crystal, case, theory, remark, result
otherwise H-covered Si(110), "band of the Si-H stretch of SiH bonded to Ge and two Si (one mode per cell) at the reacting site after the step Si2H6(g) → Si2H5* + H* (at two bonded surface atoms (bare Ge and bare Ge)), 1.3 nm² cell", r²SCAN+rVV10, the product may have lower forms, mean internuclear distance r of the bonds taking part in the stretch 1.494 Å; bond-projected interatomic force constant in Cartesian coordinates 15.9 eV/Å²
α-cristobalite SiO2(101) surface with 4.9 single silanol groups per nm², "band of the Si-O stretch of OH bonded to Si (mixed with the motion of the slab's own bonds; one mode per cell) at the reacting site after the step O-HfCl3* + NH3 → O-HfCl2(NH2)* + HCl (earlier: HfCl4 binds at O-H and loses Cl as HCl), 1.6 nm² cell", rev-vdW-DF2, the product may have lower forms, mean internuclear distance r of the bonds taking part in the stretch 1.624 Å